Calculated properties

Rb3TaS2Se2 [Fmm2], neutral Va_Se defect, periodic cell with 32 atoms; DD-r2SCANH; calculated energy gap between occupied and unoccupied states 2.398 eV
K2Cu3Se4O12 [P-1], neutral Va_Cu defect (site 1 of 2), periodic cell with 42 atoms; HSE06 hybrid DFT; calculated energy gap between occupied and unoccupied states 1.476 eV; net magnetic moment of the simulation cell (spin only) 3 μB; largest atomic spin magnetic moment 0.779 μB